First-principles data

wurtzite CdTe (P63mc) (+1.5% uniaxial strain along [1-100], other dimensions held) was studied in PET-OMat-S+D3(BJ) (machine-learned potential), where its E(ε) − E(0) equals 1.394 meV per atom and its axial stress under uniaxial loading (tensile positive) equals 0.850 GPa.
A sheet of HfSn3Se8 (strained +1% along both in-plane axes) was studied in PBEsol, where its E(ε) − E(0) equals 1.810 meV per atom and its average in-plane stress σ_2D (+ tensile, − compressive) equals 0.738 N/m.